| formula | space group | system | method | remark | defect formation energy [eV] |
|---|---|---|---|---|---|
| B3Al3P5As | Pmm2 | neutral P-on-Al antisite (next to 4 P), 24-atom cell, from the pure elements | DFT-r2SCAN | doubtful: it includes the strain energy of another functional's geometry | 3.11 |
| beta-Si3N4 | - | neutral Si vacancy, supercell size: 28 atoms, chemical potential limit: N-rich | DFT-PBE | doubtful: it includes the strain energy of another functional's geometry | 8.33 |
| In2Al4N5P | P3m1 | neutral In vacancy (4-fold site), 36-atom cell, chemical potentials of the pure elements | DFT (LDA) | doubtful: it includes the strain energy of another functional's geometry | 5.41 |
| GaAlNP | P3m1 | neutral Cu in an interstitial position, 36-atom cell, chemical potentials of the pure elements | RPBE | doubtful: it includes the strain energy of another functional's geometry | 2.31 |
| MgMo4Al | C2/m | neutral Al-on-Mg antisite, 36-atom cell, chemical potentials of the pure elements | r2SCAN+rVV10 | doubtful: it includes the strain energy of another functional's geometry | -1.55 |
| Y3LuO6 | R3 | neutral Y vacancy (site 3 of 3), 30-atom cell, chemical potentials of the pure elements | SevenNet-l3i5 (machine-learned potential) | - | 12.73 |
| Hf2InC MAX phase | P6_3/mmc | neutral Hf-on-In antisite, 32-atom cell, chemical potentials of the pure elements | DFT-PBE | - | 1.54 |
| orthorhombic PdSe2 | - | neutral Se-on-Pd antisite, supercell size: 24 atoms, chemical potential limit: Pd-rich | DFT-r2SCAN | doubtful: it includes the strain energy of another functional's geometry | 2.44 |